Simulation summary

r²SCAN gives trigonal CaPd5C3 (space group No. 147) a volume of 13.7 Å³/atom.

r²SCAN+rVV10 gives monoclinic SbSe3 (space group No. 5) a volume of 26.2 Å³/atom.

r²SCAN gives W4Al (space group I4/m) a bulk modulus of 268 GPa.

r²SCAN predicts that triclinic Ni13Pt2(021) (space group No. 2) has a surface energy of 1.83 J/m2.